DFT results

Q: What does r2SCAN meta-GGA give for a pair made of a Na atom occupying a Mg lattice site and a Na atom occupying a Mg lattice site (NaMg–NaMg) in MgO (magnesium oxide) (in its lowest form at each charge) (remark: the pair may not be bound; not checked against measurements)?
A: The relaxation volume ΔV$_{rel}$ of the -2 charge state, Fermi energy at the valence band edge is 12.2 Å^3, the relaxation volume in charge state -2 with the Fermi level at the conduction band minimum is -7.4 Å^3, the lowest (most negative or least positive) strain derivative of the formation energy among defect orientations, (001) biaxial tension, charge state -2, Fermi level at the valence band maximum is -181 meV/%, the largest (most positive) strain derivative of the formation energy among defect orientations, (001) biaxial tension, charge state -2, Fermi level at the valence band maximum is -174 meV/%, the strain derivative of the defect formation energy for uniaxial stress along [110] (tensile strain positive), charge state -2, E$_F$ at the VBM, minimum over defect orientations is -96 meV/% and the maximum strain derivative of the defect formation energy over orientations, uniaxial tension along [110], charge state -2, Fermi level at the VBM is -76 meV/%.

Task: estimate the r2SCAN meta-GGA result for La on Hf's site next to La on Zr's site in HfZrO4 (space group Pc) (an ordered alloy, in its lowest form at each charge) (remark: not checked against measurements).
Answer: V$_{rel}$ (q = 0) 29.2 Å^3, rate of change of formation energy with (001) in-plane biaxial tensile strain at charge 0 -497 meV/% and formation energy change per unit tensile strain under [100] uniaxial stress, defect charge 0 -125 meV/%

Q: What does HSE06 hybrid DFT give for C on Al's site next to Ge on Al's site in alpha-Al2O3 (space group R-3c) (in its lowest form at each charge) (remark: not checked against measurements)?
A: The relaxation volume ΔV$_{rel}$ of the +1 charge state, Fermi energy at the valence band edge is 0.4 Å^3 and the relaxation volume in charge state +1 with the Fermi level at the conduction band minimum is 8.6 Å^3.

Task: estimate the HSE06 hybrid DFT result for a Hf atom occupying an Al lattice site (HfAl) in rhombohedral perovskite lanthanum aluminate (in its lowest form at each charge) (remark: rough, as the host's stress is far from linear; not checked against measurements).
Answer: relaxation volume ΔV$_{rel}$ of the +1 charge state, Fermi energy at the valence band edge 16.1 Å^3, relaxation volume in charge state +1 with the Fermi level at the conduction band minimum 14.6 Å^3, dΔE_f/dε for (001) in-plane biaxial strain (positive in tension), q = +1, ε$_F$ = 0 at the VBM -331 meV/% and dE_f/dε (uniaxial stress ∥ [100], tensile ε > 0, q = +1, E$_F$ = E$_{VBM}$) -73 meV/%

Q: What does DD-r2SCAN give for Ca on Zr's site next to Ti on Zr's site in monoclinic ZrO2 (space group P21/c) (in its lowest form at each charge) (remark: not checked against measurements)?
A: The relaxation volume ΔV$_{rel}$ of the -2 charge state, Fermi energy at the valence band edge is 6.4 Å^3, the relaxation volume in charge state -2 with the Fermi level at the conduction band minimum is 5.7 Å^3, the dΔE_f/dε for (001) in-plane biaxial strain (positive in tension), q = -2, ε$_F$ = 0 at the VBM is -68 meV/% and the dE_f/dε (uniaxial stress ∥ [100], tensile ε > 0, q = -2, E$_F$ = E$_{VBM}$) is -109 meV/%.

Q: What does HSE06 hybrid DFT give for a pair made of the O interstitial and a Ti atom occupying a Si lattice site (O$_\text{i}$–Ti$_\text{Si}$) in 4H-silicon carbide (space group P6$_3$mc) (in its lowest form at each charge) (remark: not checked against measurements)?
A: The V$_{rel}$ (q = 0) is 14.8 Å^3, the rate of change of formation energy with (001) in-plane biaxial tensile strain at charge 0 is -245 meV/%, the strain derivative of the defect formation energy for uniaxial stress along [100] (tensile strain positive), charge state 0, minimum over defect orientations is -115 meV/% and the strain sensitivity of the defect formation energy under [100] uniaxial tensile stress, signed maximum over orientations (q = 0) is -61 meV/%.

Task: estimate the HSE06 hybrid DFT result for the W interstitial (W$_\text{i}$) in zinc-blende Si$_{0.5}$Ge$_{0.5}$ (an ordered alloy, in the lowest form on its migration path) (remark: not checked against measurements).
Answer: V$_{rel}$ (q = 0) 4.3 Å^3

Q: What does r2SCAN meta-GGA give for interstitial N (N$_\text{i}$) diffusion in Ti$_5$Si$_3$ (pentatitanium trisilicide) (space group P6$_3$/mcm) (at the highest saddle for diffusion along [001], N next to 3 Ti) (remark: rough, from a coarse k-mesh)?
A: The relaxation volume ΔV$_{rel}$ is 6.8 Å^3.